Calculated properties

According to r2SCAN, vacancy-mediated chromium diffusion in vanadium nitride (P-6m2) (on V's site, paired with a vacancy of V) has a net Bader charge of the Cr atom in the transition state of 1.48 e, a Cr magnetic moment at the saddle point of 1.96 μ_B, a relaxation volume at the saddle point of 1.0 Å3, a closest Cr-N contact in the saddle-point configuration of 1.84 Å and a closest Cr-V contact in the saddle-point configuration of 2.25 Å.

At the r2SCAN level, interstitial chromium diffusion in tantalum nitride (P-6m2) shows a net atomic charge of Cr from Bader analysis, lowest-energy state of 0.08 e, a m_Cr, lowest-energy state of 0 μ_B, a relaxation volume Ω_rel of the lowest-energy state of 16.6 Å3 and a closest Cr-N contact in the lowest-energy structure of 1.72 Å.

At the r2SCAN level, vacancy-mediated chromium diffusion in molybdenum monocarbide (P-6m2) (on Mo's site, paired with a vacancy of Mo) shows a net Bader charge of the Cr atom in the transition state of 1.23 e, a Cr magnetic moment at the saddle point of 1.23 μ_B, a relaxation volume at the saddle point of -2.7 Å3 and a closest Cr-C contact in the saddle-point configuration of 2.14 Å.

At the r2SCAN level, Cr migration by the interstitial mechanism in W2C (P-31m) shows a net Bader charge of the Cr atom in the transition state of 0.48 e, a Cr magnetic moment at the saddle point of 1.03 μ_B, a relaxation volume at the saddle point of 13.0 Å3, a closest Cr-C contact in the saddle-point configuration of 2.13 Å and a closest Cr-W contact in the saddle-point configuration of 2.28 Å.